DFT results

Zr4Cr4Si7 [I4/mmm], (210) surface, ending in Si (out of ZrSi) over ZrCr2 | DFT-r2SCAN | work function: 4.03 eV
CaIn2 [P63/mmc], (0001) facet, outermost layer In, subsurface In | DFT-r2SCAN | work function: 3.73 eV
Fe2MnGa [I4/mmm], (101) facet, outermost layer half a plane of Fe, subsurface Ga | DFT-r2SCAN | work function: 4.05 eV
GdSi [Pnma], (001) surface, ending in GdSi over GdSi | DFT-r2SCAN | work function: 3.18 eV
BaAuGa [P213], (100) facet, outermost layer Ga, subsurface Ba | DFT-r2SCAN | work function: 2.89 eV
Zr5Te6 [P-3m1], (11-20) facet, outermost layer Zr3Te6, subsurface Zr | r2SCAN+rVV10 | work function: 4.39 eV
UCo [I213], (211) facet, outermost layer UCo, subsurface U | DFT-r2SCAN | work function: 3.39 eV
TaNb2Ir [P42/mmc], (001) surface, ending in Nb2Ir over Ta | DFT-r2SCAN | work function: 4.43 eV
Sc5Se7 [C2/m], (001) surface, ending in Se over Sc | DFT-r2SCAN | work function: 3.87 eV
Ir3Sn7 [Im-3m], (100) facet, outermost layer 2 Sn, subsurface IrSn4 | DFT-r2SCAN | work function: 4.54 eV
Zr2CO [R3m], (01-12) facet, outermost layer Zr, subsurface C, Zr and O | DFT-r2SCAN | work function: 4.06 eV
BaCa14Mg [Amm2], (001) facet, outermost layer 4 Ca, subsurface BaCa2Mg | DFT-r2SCAN | work function: 2.85 eV